DFT results

At the DD-PBE0 on HSE06 geometries level, Co on the La site in A-type lanthanum sesquioxide (+3 charge state, S = 5/2, symmetry close to Cs) (remark: a lower, rearranged state exists) shows a N↑ − N↓ summed over all Co atoms of 3.23 electrons, a N↑ − N↓ summed over all La atoms of 0.02 electrons and a N↑ − N↓ summed over all O atoms of 1.74 electrons.